First-principles data

crystal  system  functional  remark  quadrupole coupling C_Q of ¹⁷O [MHz]  field-gradient asymmetry η
InGaZnO4 in a low-density amorphous state at 5.53 g/cm³  O atom (bonded to 2 Ga and 1 Zn at 1.85 to 2.02 Å), quenched, defect-free, sample ID 2  r²SCAN  such values missed their lab check; a learned potential made the glass; the sign means little, as η is near 1  5.48  0.94